Computed values

## am-In₂O₃, H atom (neighbours In at 1.88 Å (which has 4 O), In at 2.04 Å (5 O); nearest O at 2.52 and 2.69 Å) at an O vacancy holding two H (charge +2; as one H on metal and a hydroxyl; the missing O was bonded to 3 In; nearest metals In at 2.2 Å, In at 2.3 Å, In at 2.4 Å, In at 3.2 Å and In at 3.2 Å)
DFT-r2SCAN results
remark: such values missed their lab check, which had only other elements; a learned potential made the glass
C_Q(²H): 0.046 MHz
quadrupole asymmetry parameter η: 0.32

## 4-atom rhenium cluster supported on monolayer HfS₂ in the 1T phase, lowest-energy geometry found, no chemical reaction with the support
HSE06+D3(BJ)//r²SCAN+rVV10 results
remark: the same calculation in r2SCAN+rVV10 missed its lab check; rests on an intact structure that is metastable against reacting with the surface
Eb = [n E_adatom/slab − E_cluster/slab − (n − 1) E_slab]/n: 0.68 eV
average binding energy per atom of the supported cluster, free-atom reference (positive = bound): 4.23 eV
fragmentation energy, N → 2 + 2 atoms, both fragments adsorbed: 3.24 eV

## bilayer of HfSSe (S-Hf-Se from the bottom) on HfS₂ in AbC CaB stacking, stacking sequence read from the bottom up, capital letters denote anions, lattice-matched by strain
HSE06-D3(BJ) on r²SCAN+rVV10 geometries results
remark: not checked against measurements; sensitive to the layer spacing, which this method didn't relax
energy difference ΔE from the AbC AbC configuration: 113.92 meV per unit cell

## bare m-WO₃(001) surface, ordered monolayer of the carboxylic acid C7HF5O2 (R-COOH → RCOO* + H*, R = pentafluorophenyl, H* on a surface anion), 1.84 × 10¹⁴ molecules/cm², 1 per cell
rev-vdW-DF2 results
remark: protons moved, so the layer isn't quite the equation's product
mean number of adsorbate–substrate bonds: 1 per molecule
adsorbate oxygen to surface tungsten bond length: 2.24 Å

## a 2-atom Sb cluster on bare β-Si3N4(0001), unreacted with the surface
DFT-PBEsol results
remark: the same calculation in r2SCAN+rVV10 missed its lab check; the surface is metastable, as it has a lower form
flat-lying to heaped or upright conversion energy: 3.17 eV

## reconstructed variant of F-bearing amorphous Al₂O₃, one impact of a neutral 25 eV Ar atom, impinging along the normal, aimed 0.1 Å from the highest Al, with the line 0.84 Å from an F atom 1.3 Å over the top and 0.10 Å from an Al atom in the top level, surface at 0 K, depths below the host's highest atom (above it negative)
r²SCAN molecular dynamics results
remark: one trajectory, not a mean; a learned potential made the glass
projectile depth after 1.2 fs: -4.44 Å
projectile depth after 7.1 fs: -3.79 Å
projectile depth after 13 fs: -3.15 Å
projectile depth after 20.4 fs: -2.44 Å
projectile depth after 29.5 fs: -1.81 Å
projectile depth after 41.2 fs: -1.32 Å

## cubic yttria in Ia-3, no. 206, pair made of Ge incorporated on the Y sublattice and an Y monovacancy (Ge_Y–V_Y), most stable geometry for each charge state
DD-r²SCAN results
remark: not checked against measurements
P_min (q = -2, EF at VBM), lowest principal value of the elastic dipole tensor Pij (P > 0 for expansion): -8.6 eV
elastic dipole tensor, middle principal component, q = -2, EF at VBM, positive if the defect expands the lattice: 4.0 eV
largest eigenvalue of the defect force-dipole tensor at charge -2, with the Fermi level at the valence band edge (positive when the defect expands the lattice): 17.1 eV

## a shorted capacitor of polar (Pca21) ZrO2 (001) between Ti-ended TiN(111) electrodes, 8 cation planes thick, rock-salt TiN strained to fit the film, abrupt single-domain model, polarization counted from cubic fluorite, with 1/2 F added for each outermost cation at its top interface, at the bottom electrode
RPBE on r²SCAN+rVV10 geometries results
remark: the same calculation in r2SCAN+rVV10 missed its lab check; a band edge is near the Fermi level in r2SCAN+rVV10, so carriers may spill into the film; electrons in the film probably pin an interface's barrier; includes any change in the interface's bonding
n-type Schottky barrier for P away from the electrode relative to P toward it: 0.53 eV

## RP Sr₄Sn₃O₁₀, relaxed to zero stress, space group P21/c, axes of the undistorted Ruddlesden-Popper cell, a ≤ b, monodomain at 0 K, strain clamped
r²SCAN+rVV10 with PBEsol's Born charges and ε∞ results
remark: the Ruddlesden-Popper cell can't hold tilts that may lower it
smallest principal value of the zero-frequency dielectric tensor: 13.4
intermediate principal static dielectric constant: 14.9
static dielectric constant εs (largest principal component): 19.7

## wurtzite gallium(III) nitride, Ir incorporated on the Ga sublattice (Ir_Ga), charge +1, spin 1/2, about Cs symmetry, nucleus: Ga with 4 N at 1.93 to 1.99 Å, 3.13 Å from the atom with the most spin, mean of 2 alike
PBEsol on HSE06 geometries results
remark: the isotropic part lacks core polarization
isotropic hf interaction constant a of ⁶⁹Ga: -11.4 MHz
axial hyperfine coupling constant b of ⁶⁹Ga (with A∥ = a + 2b): 0.88 MHz

## amorphous SiO₂ surface with 4.1 fluorine atoms per square nanometer, etch step (*O)SiF3 + HF(g) + NH3(g) → *OH + NH3(g) + SiF4(g) (HF breaking the last Si-O back bond, with NH3 as the proton's relay; once the site has reacted with 2 HF), scission of the 1.60 Å bond at the Si with starting bonds Si-F 1.56, 1.57, 1.57 Å and Si-O 1.60 Å, in-plane cell area 1.45 nm²
RPBE//r²SCAN+rVV10 results
remark: not checked against measurements; a proton is already shared or passed in the adsorbed state; one patch of a glass that a learned potential made; one site of one small amorphous model; the surface is metastable, as it has a lower form
simultaneous adsorption energy of both reactant molecules (below zero when bound): -0.78 eV

## gaseous VO(OMe)3, name: trimethoxooxovanadium
G0W0@ωB97X-D3(BJ)//ωB97X-D3(BJ) results
remark: not checked against measurements
IE of occupied level 13, numbered from the top with degenerate levels merged: 30.4 eV

## zinc blende boron nitride, Si interstitial defect (Siᵢ), at the global minimum of its migration energy profile
DFT-HSE06 results
remark: a rival form or path lies close; not checked against measurements
relaxation volume at charge +2, Fermi level at the top of the valence band: 18.1 Å^3
relaxation volume for q = +2, EF at the CBM: 19.1 Å^3

## rutile GeO2 in P42/mnm, Ni on Ge's site
r²SCAN with HSE06 band edges results
remark: a further charge may be stable; this method missed its lab check
q_max (stable charge states): 0.00 e
lowest stable charge state: -2 e

## m-hafnia, pair made of Ca incorporated on the Hf sublattice and a Cu interstitial defect (Ca_Hf–Cuᵢ), most stable geometry for each charge state
DFT-r2SCAN results
remark: not checked against measurements
relaxation volume at charge +1, Fermi level at the top of the valence band: 12.7 Å^3
relaxation volume for q = +1, EF at the CBM: 13.6 Å^3
strain derivative of the defect formation energy, dE_f/dε, for biaxial tension in the (001) plane, q = +1, EF at the VBM: -219 meV/%
rate of change of formation energy with axial tensile strain, stress applied along [100] only, charge +1, electron chemical potential at the valence band maximum: -123 meV/%

## InAs (indium(III) arsenide) in F-43m, no. 216, fully relaxed (111)[1-10] shear deformation
HSE06 on r²SCAN geometries results
remark: the same calculation in r2SCAN missed its lab check; a rough estimate, from a coarse k-mesh
ideal shear strength τ_max (estimated at the strain where the r2SCAN stress peaks): 4.95 GPa

## amorphous InGaO_x (In/Ga = 1/2), Ga atom (bonded to 5 O; 2.99 Å from the defect) at an O vacancy (charge +2; the missing O was bonded to 1 In and 2 Ga; nearest metals Ga at 1.7 Å, Ga at 2.0 Å, In at 2.5 Å, Ga at 3.0 Å and Ga at 3.0 Å)
DFT-r2SCAN results
remark: not checked against measurements; a learned potential made the glass; without the cell's charged background, about 0.2 eV higher per unit of positive charge; with the core hole its sign may differ
initial-state ΔBE(Ga 1s) vs. the Ga mean in the defect-free film: 0.02 eV
defect-induced initial-state shift in the Ga 1s binding energy of the same atom: 0.18 eV

## beta-gallium(III) oxide, pair made of Hf incorporated on the Ga sublattice and a H interstitial defect (Hf_Ga–Hᵢ), 0 charge state, on the gallium site with 6 oxygen neighbors between 1.94 and 2.07 Å
DFT-r2SCAN results
remark: such values missed their lab check, which had only other elements
initial-state Ga 2p BE shift vs. the perfect crystal (avg. of 2 atoms, 2.3 Å from defect center): -0.11 eV
initial-state Ga 2p BE shift vs. pristine bulk (one atom, 3.0 Å from defect center): 0.08 eV
initial-state Ga 2p BE shift vs. pristine bulk (one atom, 3.5 Å from defect center): -0.14 eV
initial-state Ga 2p BE shift vs. pristine bulk (one atom, 3.9 Å from defect center): -0.02 eV
initial-state Ga 2p BE shift vs. pristine bulk (one atom, 4.2 Å from defect center): -0.17 eV

## CHCNH₂* → CHCNH* + H* on Co/Si-terminated CoSi₂(110)
rev-vdW-DF2 results
remark: this method missed its lab check
activation energy from the adsorbed reactant: 1.38 eV
transition-state energy referenced to the vapor-phase reactant: -1.54 eV

## amorphous Ta2O5 with 4.7 OH per nm², surface Ta atom (bonded to 5 O, and to S of the adsorbate; 3.8 Å below the adsorbate-free surface's top heavy atom) beside intact adsorbed EtSH, coverage 0.79 per nm²
HSE06 ΔSCF on r²SCAN+rVV10 geometries results
remark: its lab check passed, but had no case like this; one small patch, and a learned potential made the glass; the surface is metastable, as it has a lower form; less sure for a transition metal in a compound
ΔBE(Ta 4f7/2) vs. the substrate peak: -0.38 eV

## monolayer α-In₂Se₃-type Ga₂SeTe₂ whose planes run Se, Ga, Te, Ga, Te from the bottom, polar form = fourfold metal below, reversed form = fourfold metal above, evaluated at the polar form's lattice
r²SCAN+rVV10 results
remark: not checked against measurements; the gap closes away from the polar form, so it's sensitive to the k-mesh; the polar form is unstable
ΔE relative to the polar phase: 29.70 meV per 5-atom cell

## dissociation of adsorbed SiH₂I₂ into adsorbed SiHI₂ and adsorbed H on the Si-terminated (011) surface of IrSi (b < a < c setting) precovered with 7.6 Si per nm², supercell area of 1.57 nm²
harmonic transition-state theory on optB88-vdW//rev-vdW-DF2 results
remark: the same calculation in rev-vdW-DF2 missed its lab check on clean surfaces' barriers
log10 of the forward rate constant in s⁻¹ at 200 °C: 11.0
log10 of the forward rate constant in s⁻¹ at 300 °C: 11.2
log10 of the forward rate constant in s⁻¹ at 400 °C: 11.4
common logarithm of the rate constant of the back reaction in s⁻¹ per site, at 300 °C and unit coverages: -7.4
log10 of the fraction of gas-phase collisions with the surface that lead to reaction at 300 °C: -0.3

## product complex for the gas-phase protonolysis reaction Hf(CH₃O)₃I + HI → Hf(CH₃O)₂I₂ + CH₃OH, 2S+1 = 1
ωB97M-V//ωB97X-D3(BJ) results
remark: not checked against measurements
H(298 K) − ΣH(free reactants, 298 K): -82.3 kJ mol⁻¹

## amorphous In-Ga-Zn oxide (In:Ga:Zn = 5:1:6), O atom (bonded to 4 In; 2.92 Å from the defect) at an O vacancy (charge 0; the missing O was bonded to 3 In; nearest metals In at 1.5 Å, In at 2.2 Å, In at 2.6 Å, In at 3.5 Å and Zn at 3.5 Å)
DFT-r2SCAN results
remark: not checked against measurements; a learned potential made the glass; includes a lasting rearrangement of the glass; with the core hole its sign may differ
initial-state ΔBE(O 1s) vs. the O mean in the defect-free film: 0.09 eV
defect-induced initial-state shift in the O 1s binding energy of the same atom: 0.03 eV

## clean Si₀.₅Ge₀.₅(100)-p(2×2) surface with buckled dimers, one impact of a neutral 15 eV Ar atom, at normal incidence, lateral offsets 0.80 Å from Ge at the top and 1.81 Å from Ge 1.5 Å down from the top, surface at 0 K
r²SCAN+rVV10 on r²SCAN geometries results
remark: not checked against measurements; one trajectory, not a mean
E(relaxed slab) + E(departed species at rest) − E(initial slab) − E(free projectile): 0.34 eV

## (100) germanium with a 2×1 dimer reconstruction and every dimer atom singly Br-terminated, etch step (*Ge)2GeBr2 → the surface without it + GeBr2(g) (GeBr2 leaving; once the site has reacted with 1 Br2), cell area 1.28 nm²
rev-vdW-DF2//r²SCAN+rVV10 results
remark: not checked against measurements; includes the strain of a crowded layer; one ligand starts as a bridge to another atom; other bonds change too
ΔEr with products still adsorbed: -0.27 eV

## dissociative attachment of an electron to the isolated 1:1 tetrahydrofuran adduct of NbF₅ to give the NbF₅⁻ anion and free THF, thf: tetrahydrofuran
B2GP-PLYP-D3(BJ)//ωB97X-D3(BJ) results
remark: not checked against measurements
0 K thermochemical limit for the reaction: -0.61 eV

## amorphous GaZnO_x (Ga/Zn = 1/1), Ga atom (bonded to 4 O; 3.77 Å from the defect) at an O vacancy (charge 0; the missing O was bonded to 1 Ga and 2 Zn; nearest metals Ga at 1.5 Å, Zn at 1.6 Å, Zn at 1.7 Å, Zn at 3.5 Å and Zn at 3.6 Å)
HSE06 on r²SCAN geometries results
remark: such values missed their lab check; a learned potential made the glass
⁷¹Ga NMR quadrupolar coupling parameter C_Q: -14.9 MHz

## S_O near the amorphous HfO₂/MoS₂ monolayer heterointerface, at a depth of 1.2 Å in amorphous HfO₂ from interface 1, 3-fold coordinated by Hf
HSE06+D3(BJ) results
remark: one site in one model; a metastable level; includes a wider rearrangement of the stack; this method missed its lab check; includes rebonding
vertical +1 → 0 transition level above the valence band maximum of monolayer MoS₂: 1.66 eV
lattice relaxation energy following the vertical +1 → 0 transition: 0.99 eV
ΔQ (+1/0): 6.9 amu^½ Å

## diamond cubic Si in Fd-3m, Au on Si's site next to Sb on Si's site, charge -1, spin 1/2, about Cs symmetry, nucleus: Si with 4 Si at 2.36 to 2.37 Å, 5.89 Å from the atom with the most spin, mean of 2 alike
DD-PBE0 on HSE06 geometries results
remark: the isotropic part lacks core polarization
A_iso(²⁹Si): -31.9 MHz
anisotropic HF interaction constant b for ²⁹Si (defined by A∥ = a + 2b): -4.20 MHz

## gaseous ZrCl4(AsH3), name: (arsine)tetrachlorozirconium
G0W0@ωB97X-D3(BJ)//ωB97X-D3(BJ) results
remark: not checked against measurements
IE of occupied level 1, numbered from the top with degenerate levels merged: 10.6 eV
IE of occupied level 2, numbered from the top with degenerate levels merged: 11.5 eV
IE of occupied level 3, numbered from the top with degenerate levels merged: 11.8 eV
IE of occupied level 4, numbered from the top with degenerate levels merged: 12.3 eV
IE of occupied level 5, numbered from the top with degenerate levels merged: 12.6 eV
IE of occupied level 6, numbered from the top with degenerate levels merged: 13.1 eV

## Si vacancy near the heterointerface of Si₀.₇₅Ge₀.₂₅ coherently grown on Si(001), depth in Si₀.₇₅Ge₀.₂₅ = 3.4 Å, relative to interface 1
HISS results
remark: one site in one model; shallow levels aren't counted; a nearby site is lower; a lower state of another sort isn't counted
equilibrium trap charge state with the Fermi level at Ev of Si₀.₇₅Ge₀.₂₅: 1 e
thermodynamically stable charge state at EF = E_CBM in Si₀.₇₅Ge₀.₂₅: -2 e